Within DFT (PBEsol), an ordered substitutional alloy with Sn occupying 1/2 of the Ge sites in Ge (Fd-3m) (F-43m GeSn cell, zero net charge, [111] tensile loading, transverse and shear stresses relaxed) is found to have a true stress in tension at 15% strain of 9.78 GPa, a true stress in tension at 17.5% strain of 10.1 GPa, a true stress in tension at 20% strain of 10.2 GPa, a true stress in tension at 22.5% strain of 10.1 GPa and a true stress in tension at 25% strain of 9.96 GPa.